Simulation summary

Al(CH3)3 + SiH2 → Al(SiH2CH3)(CH3)2 (insertion, gas phase)
functional: ωB97X-D3(BJ)
Hirshfeld charge at the Al center of the product: 0.49 e
Hirshfeld charge at the Si center of the product: 0.14 e

glassy HfO2, reaction Hf-O + H2 → Hf-H + H-O of one molecule with one Hf-O bond, at a typical 2.2 Å bond making Hf–O–Hf angles of 103° and 144°, target Hf bonded to 8 O, leaving O to 3 Hf
functional: r2SCAN+rVV10
remark: a learned potential made the glass
ZPVE contribution to the reactant-complex energy (w.r.t. the infinitely separated molecule and glass): 0.17 eV

PO* → O* + P* on Al/Ir-terminated IrAl(110)
functional: harmonic transition-state theory on optB88-vdW//rev-vdW-DF2
remark: the same calculation in rev-vdW-DF2 missed its lab check on barriers
log10(k1/s⁻¹), forward step, T = 200 °C: 6.8
log10(k1/s⁻¹), forward step, T = 300 °C: 7.8
log10(k1/s⁻¹), forward step, T = 400 °C: 8.6
log10(k_rev/s⁻¹) at 300 °C, per site at unit coverages: 7.3

CHCHCHCH/MoSi2(10-11) (hexagonal phase, Si termination)
functional: RPBE//rev-vdW-DF2
remark: the same calculation in rev-vdW-DF2 missed its lab check
formation energy referenced to gas-phase CH4 and H2: 5.25 eV

wurtzite-structure GaN containing 4.17 at.% lithium and 8.33 at.% titanium relative to total cations, fully relaxed, single Ga42Ti4Li2N48 SQS
functional: LDA
remark: the same calculation in r2SCAN+rVV10 missed its lab check
ε∞,⊥: 6.01
out-of-plane optical dielectric constant (parallel to c): 6.22

hydrogenated amorphous silicon (a-Si:H) containing 10% hydrogen (H12Si108 supercell), reaction Si-Si + NH3 → Si-NH2 + H-Si of one molecule with one Si-Si bond, one typical bond, r = 2.33 Å, CN = 4 for the attacked Si and 4 for the leaving Si, all neighbors Si, leaving-atom angles to the bond 98°/99°/102°
functional: PBE0-D3(BJ) on r2SCAN+rVV10 geometries
remark: barely checked against measurements; a learned potential made the glass; other bonds change too; some cells of the glass have a lower form; probably about 0.2 eV too low, to judge by coupled cluster on molecules
energy of the activated complex relative to the free gas and the bare glass: 4.67 eV

SiBr4 on a free-standing MoS2 monolayer, molecularly adsorbed at 0.72 per nm²
functional: RPBE-D3//r2SCAN+rVV10
remark: not checked against measurements
adsorbate binding energy Eb (more negative = stronger binding): -0.53 eV

substitutional Ag at the Ni site 2.1 Å below the Al/Ni-terminated NiAl(110) surface
functional: rev-vdW-DF2
remark: this method missed its lab check on pure metals
E_f(Ag_Ni) vs. solid Ag and FM bulk Ni: 1.51 eV
E_segr from a like site at 4.2 Å depth to this site (negative if exothermic): -0.20 eV

hcp Ti(0001) / RuAl(110) (CsCl type) junction, lower crystal first, 10:6 ratio of surface cells, max. strain 0.8%, 19° between close-packed directions of adjacent crystals
functional: RPBE
remark: the same calculation in r2SCAN missed its lab check; an idealized interface
work of adhesion between the lower Ti and the upper RuAl: 3.96 J/m²

amorphous Si3N4, surface groups: 4.3 NH2/nm² + 4.3 NH/nm², reaction N-H* + Hf(NO3)4 → N-Hf(NO3)3* + HNO3 at a full inhibitor layer of acetic acid (bound by AcOH + NH2* → C2H3O2* + NH3; 4.3 per nm²), 1.16 nm² surface unit cell, gas-phase pressure of 10 Pa
functional: transition-state theory on ωB97M-V//r2SCAN+rVV10
remark: not checked against measurements; from a constrained structure, not a true saddle; its edge-sharing tetrahedra may be unusually reactive; one patch of a glass that a learned potential made; the slab has a lower form; with estimated vibrations
log10(net TOF / s⁻¹) at 150 °C, without competing reactions: -7.1
log10(net TOF / s⁻¹) at 250 °C, without competing reactions: -6.4
log10(net TOF / s⁻¹) at 350 °C, without competing reactions: -5.9

an isolated pair of neutral Ni and Hg atoms, lowest electronic state found, relative to the separate atoms
functional: scalar-relativistic r2SCAN
remark: not checked against measurements
interatomic potential energy U(r) at r = 0.35 Å: 7897.6 eV
interatomic potential energy U(r) at r = 0.4 Å: 5378.4 eV
interatomic potential energy U(r) at r = 0.45 Å: 3793.0 eV
interatomic potential energy U(r) at r = 0.5 Å: 2734.3 eV
interatomic potential energy U(r) at r = 0.6 Å: 1448.1 eV
interatomic potential energy U(r) at r = 0.7 Å: 797.0 eV

α-Al2O3 in R-3c, No. 167, Cd_Al, q = -1
functional: PBEsol (partly with r2SCAN force constants) + T-matrix
remark: not checked against measurements; the defect's scattering is probably a little low; a weak resonance can come from the cell's size
phonon-scattering resonance frequency f_res: 3.2 THz

reactant complex of the gas-phase ligand exchange Mo(CH2CHCH2)Cp(CO)2 + Zn(C2H5)2 → Mo(C2H5)Cp(CO)2 + Zn(CH2CHCH2)(C2H5), singlet state
functional: ωB97X-D3(BJ)
molybdenum–carbon distance for the bond that the reaction cleaves: 2.29 angstrom
Mo-C MBO (bond broken on reaction): 0.92
zinc–carbon distance for the bond that the reaction cleaves: 2.28 angstrom
Zn-C MBO (bond broken on reaction): 0.37
Mo-C internuclear distance for the bond formed in going from reactants to products: 2.32 angstrom
Mo–C Mayer BO (bond made in the reaction): 0.70

InGaZnO4 (amorphous, low density, 5.53 g/cm³), Ga atom (bonded to 4 O; 2.61 Å from the defect) at an O vacancy (charge +2; the missing O was bonded to 1 In and 2 Ga; nearest metals In at 2.1 Å, Ga at 2.6 Å, Ga at 2.6 Å, In at 3.3 Å and Zn at 3.4 Å)
functional: r²SCAN
remark: not checked against measurements; a learned potential made the glass; without the cell's charged background, about 0.2 eV higher per unit of positive charge; with the core hole its sign may differ
initial-state ΔBE(Ga 1s) vs. the Ga mean in the defect-free film: -0.23 eV
initial-state Ga 1s core-level shift (CLS) from the same atom's binding energy in the pristine structure: 0.14 eV

gas-phase dissociative electron attachment e⁻ + Zr(MeCp)2Me → Zr(MeCp)2⁻ + CH3
functional: r2SCAN-D4//ωB97X-D3(BJ)
remark: not checked against measurements
thermodynamic threshold energy at 0 K: 2.25 eV

decomposition of surface-bound CCHCCHO to surface-bound CCHCCO and hydrogen adatom on Ru(10-11)
functional: r2SCAN+rVV10//rev-vdW-DF2
remark: the same calculation in rev-vdW-DF2 missed its lab check
forward activation barrier from the adsorbed reactant: 0.65 eV

2×1 reconstruction of the clean Ge(001) surface, reaction C2H2(g) → C2H2* (addition to dangling bonds; one C atom bonds to each site) at neighbouring atoms of two dimers in one row (bare Ge and bare Ge), 2.56 nm² simulation cell
functional: RPBE//r2SCAN+rVV10
remark: r2SCAN+rVV10 missed its lab check on barriers
barrier height referenced to the adsorbed state: 0.79 eV
apparent barrier referenced to separated reactants: 0.81 eV
reverse activation barrier Ea(rev): 0.36 eV

Pbcn Hf0.5Zr0.5O2 (010) slab in vacuum (5 cation layers), bare slab with cations ordered in alternating Hf and Zr planes, Miller indices for a 4.9 × 5.7 × 5.2 Å cell
functional: r2SCAN on r2SCAN+rVV10 geometries
remark: not checked against measurements
specific surface energy (mean of both faces): 1.39 J/m²
relative energy with the bulk monoclinic (P21/c) phase set to zero: 555.2 meV per cation
ΔE_bulk of the parent phase relative to the m-phase (P21/c): 107.4 meV per cation
size of the vacuum-level shift from one face to the other: 0.23 eV

the 180° domain wall on (010) in polar orthorhombic (Pca21) Hf0.5Zr0.5O2, with the tetragonal pattern reversed and the polar layers in register, which is locally Pbca, cations ordered in planes that alternate along a
functional: r²SCAN
remark: not checked against measurements
σDW: -19.1 mJ/m²
coherent domain-wall motion barrier per step, with O kept in its cation tetrahedron: 527.8 mJ/m²
polarization jump across the domain wall, O kept within its cation tetrahedron: 103.9 μC/cm²

F-doped amorphous Ga-Zn-O (one F_O, Ga:Zn = 1:5), EF − E_CBM = 0, vs. ½F2 and ½O2
functional: HSE
remark: a learned potential made the glass; not checked against measurements
SD of E_form over sites (charge state +1): 0.31 eV

W in Im-3m, Co on W's site at the 1/2⟨111⟩ edge dislocation, Burgers vector 1/2⟨111⟩, line along ⟨112⟩, glide plane (110), one defect per 7.7 Å of line
functional: GGA-PBEsol
shortest bond length of Co at the dislocation core: 2.41 angstrom
Löwdin charge on Co at the dislocation core: 0.38 e
separation between the most favourable binding site and the centre of the dislocation core: 1.1 angstrom
ΔV/V (Voronoi) of its most favorable site in the clean core: -2.8 %

AlN(10-10), with one OH on each top Al and one H on each top N, after adsorbing 2.2 HF per nm², 0.93 nm² cell
functional: r2SCAN+rVV10
remark: a rebuilt layer, which a real surface needn't reach; from a provisional projection; the starting surface has a lower form
ICOHP before modification, averaged over the intact back bonds between Al and lifted surface N bound to 1 added H: -5.42 eV
post-modification average ICOHP of the intact back-bonds to Al from a raised surface N coordinated to 1 added H: -5.19 eV

β-ZrF4(100) with one added ZrF4 unit, ligand transfer F* + SiHCl(CH3)2 → Cl* + SiHF(CH3)2, which hands Cl to the added Zr atom (originally bonded to 6 F), 1.54 nm² cell
functional: transition-state theory on ωB97M-V//r2SCAN+rVV10
remark: r2SCAN+rVV10 missed its lab check on barriers; a lower path may exist
log10 of the pseudo-first-order rate constant in s⁻¹ per free site, from the gas at 1 Torr and 150 °C: -1.0
log10 of the pseudo-first-order rate constant in s⁻¹ per free site, from the gas at 1 Torr and 250 °C: -0.9
log10 of the pseudo-first-order rate constant in s⁻¹ per free site, from the gas at 1 Torr and 350 °C: -0.7
common logarithm of the elementary-step rate constant in s⁻¹ at 150 °C, referenced to the adsorbed state: 4.1
common logarithm of the elementary-step rate constant in s⁻¹ at 250 °C, referenced to the adsorbed state: 5.6
common logarithm of the elementary-step rate constant in s⁻¹ at 350 °C, referenced to the adsorbed state: 6.6

non-crystalline SiO2 having 1.4 free OH groups per nm² of surface, one impact of a neutral 25 eV Ar atom, incident along the normal, aimed at a point 0.1 Å from the highest Si atom, on a line that passes 1.28 Å from O at the top and 1.96 Å from H 0.1 Å above the top, slab at 0 K
functional: r2SCAN molecular dynamics
remark: not checked against measurements; one trajectory, not a mean; a learned potential made the glass
reflected Ar kinetic energy: 3.37 eV
final-to-initial energy ratio of scattered Ar: 13.5 %
polar emission angle of reflected argon, measured from the target normal: 36 deg
angle between the incident and final velocities of the scattered Ar: 144 deg

a-In–Ga–Zn–O with cation ratio In:Ga:Zn = 1:2:1, O atom (bonded to 3 In and 1 Zn; 3.90 Å from the defect) at interstitial H (charge -1; as a hydroxyl; nearest metals In at 2.5 Å, In at 2.6 Å, In at 2.6 Å, Ga at 2.9 Å and In at 3.0 Å)
functional: LAK on r2SCAN geometries
remark: such values missed their lab check; a learned potential made the glass; it may ionize in a larger cell; metals trap two of the electrons, and in HSE06 such forms are almost never as stable as charge +1; includes a lasting rearrangement of the glass
nuclear quadrupole coupling constant C_Q of ¹⁷O: -1.51 MHz

Si(100)-(2×1), with one H on each dimer atom, tetrakis(dimethylamido)hafnium adsorbed on a full inhibitor layer of butylphosphonic acid (bound by BuPO3H2 + H* → PC4H10O3* + H2; 5.1 per nm²), less one molecule per cell,, 1.18 nm² cell, gas at 10 Pa
functional: transition-state theory on HSE06-D3(BJ)//r2SCAN+rVV10
remark: not checked against measurements; with estimated vibrations
log10 of the equilibrium fractional coverage by the intact molecule at 250 °C, ignoring reactions: -9.4

W(CH3)6(g) + Si2H6(g) → WSi2(s) + 3 H2(g) + 6 CH3(g)
functional: optB88-vdW//rev-vdW-DF2
remark: this method missed its lab check, putting depositions too far uphill
ΔE_elec of reaction: 6.41 eV
reaction free energy at 200 °C with each gas at 1 bar: 1.14 eV
reaction free energy at 300 °C with each gas at 1 bar: 0.19 eV
reaction free energy at 400 °C with each gas at 1 bar: -0.76 eV

the gas-phase dissociative electron attachment e⁻ + AlOCl → AlO + Cl⁻
functional: PBE0-D3(BJ)//ωB97X-D3(BJ)
remark: not checked against measurements
thermodynamic threshold energy at 0 K: 0.74 eV

[ScF5(H2O)]²⁻ in aqueous solution, six-coordinate octahedral, total spin 0
functional: ωB97M-V/SMD//B3LYP-D4 with no outer waters
lowest Sc–F Wiberg bond index: 0.49
largest Sc–F Wiberg bond order: 0.56
Wiberg bond index between scandium and the aqua ligand: 0.23

amorphous InGaO_x (In/Ga = 1/5), Ga atom (bonded to 5 O; 3.71 Å from the defect) at an O vacancy holding two H (charge 0; as two H on metals; the missing O was bonded to 3 Ga; nearest metals Ga at 2.0 Å, Ga at 2.0 Å, Ga at 2.5 Å, Ga at 3.2 Å and Ga at 3.6 Å)
functional: r²SCAN
remark: not checked against measurements; a learned potential made the glass; with the core hole its sign may differ
initial-state ΔBE(Ga 1s) vs. the Ga mean in the defect-free film: -0.16 eV
initial-state Ga 1s core-level shift (CLS) from the same atom's binding energy in the pristine structure: -0.02 eV

gas-phase dissociative electron attachment e⁻ + iPr-fmd → (CH3)2CHNCHNC(CH3)2 + H⁻, parent molecule: the neutral radical of the N,N'-diisopropylformamidinato ligand
functional: r2SCAN-D4//ωB97X-D3(BJ)
remark: not checked against measurements
thermodynamic threshold energy at 0 K: 0.89 eV

WC-type MoP, DFT-r2SCAN optimised crystal structure
functional: GGA-PBEsol
G/A (ballistic) across (0001): 0.754 ×10¹⁵ S/m²
G/A (ballistic) across (10-10): 0.612 ×10¹⁵ S/m²
G/A (ballistic) across (11-20): 0.620 ×10¹⁵ S/m²
G/A (ballistic) across (10-11): 0.701 ×10¹⁵ S/m²